First-principles data

[B3LYP-D4/C-PCM with no outer waters] [Ce(C2H5O7P2)(H2O)6] in water, dodecahedral, doublet, ligand bound by 2 phosphoryl O, protonated at alcohol O and phosphoryl O; ligand, in any protonation state: 1-hydroxyethane-1,1-diphosphonate: shortest bond length from Ce to the ligand's phosphoryl O = 2.346 Å, longest bond length from Ce to the ligand's phosphoryl O = 2.382 Å, shortest bond length from Ce to water = 2.615 Å, longest bond length from Ce to water = 2.643 Å